PBE+D3(BJ) run on Na₂Li₂Se₃S (P3m1) finished: electron effective mass = 0.28 m_e
vdW-DF-cx run on Na₄SeS₅ (Cm) (remark: doubtful) finished: electron effective mass = 0.52 m_e
PBEsol run on GeSn₄SiN₈ (Pm) finished: electron effective mass = 0.17 m_e
PBE run on Cd₃F₂Cl₄ (I4/mmm) finished: electron effective mass = 0.33 m_e
GFN1-xTB (tight binding) run on PbSi5C6 (Cm) finished: electron effective mass = 0.41 m_e
PBE run on Cu₄SO (P4̄3m) finished: electron effective mass = 0.59 m_e
PBE run on HfMoFe2Sb2 (R3m) finished: electron effective mass = 0.39 m_e
GLLB-SC run on Zn₃CdSe₂STe (Pmm2) finished: electron effective mass = 0.12 m_e
LDA run on In2Al2GaAs5 (C2) finished: electron effective mass = 0.05 m_e
rSCAN run on SnGe₂SeTe₂ (P3m1) finished: electron effective mass = 0.25 m_e
MS2 run on HfZr2O6 (C2) finished: electron effective mass = 0.63 m_e
PBE+D3(BJ) run on In3GaSe4 (Cm) finished: electron effective mass = 0.07 m_e
PBEsol run on xenotime YPO₄ finished: electron effective mass = 1.44 m_e
PBEsol run on Sc3GaIn2N6 (Pm) finished: electron effective mass = 0.30 m_e
PBE+D4 run on AlInPAs (I2₁2₁2₁) finished: electron effective mass = 0.10 m_e
mBJ run on NaBiO₂ (I4₁/amd) finished: electron effective mass = 0.34 m_e
r2SCAN run on HfSSe (P3m1), free-standing 2D crystal, number of layers: 2 finished: electron effective mass = 0.40 m_e
PBE run on GaAl₅Sb₄As₂ (Pm) finished: electron effective mass = 0.07 m_e
PBE run on Cs₄TeSe₅ (Cm) finished: electron effective mass = 0.55 m_e
vdW-DF run on InGaS₂ (R3m), free-standing 2D crystal, number of layers: 3 finished: electron effective mass = 0.21 m_e
PW91 run on Sr₂ZnN₂ (I4/mmm) finished: electron effective mass = 0.34 m_e
PBE run on ScGaO₃ (C2/m) finished: electron effective mass = 0.43 m_e
PBE run on CdI2-type GeI₂, free-standing 2D crystal, number of layers: 1 finished: electron effective mass = 0.23 m_e
PBEsol run on AlIn₅WO₁₂ (P1) finished: electron effective mass = 0.27 m_e
LDA run on GaB₃As₄ (P4̄3m) finished: electron effective mass = 0.26 m_e
LDA run on Al8Te4SeS3, sheet finished: electron effective mass = 0.42 m_e
PBE run on In₄GaAlP₆ (Pm) finished: electron effective mass = 0.08 m_e
LDA run on Ge3SnSi2N8 (Pm) finished: electron effective mass = 0.35 m_e
PBE+D3(BJ) run on 1T-HfSe₂, free-standing 2D crystal, number of layers: 3 finished: electron effective mass = 0.33 m_e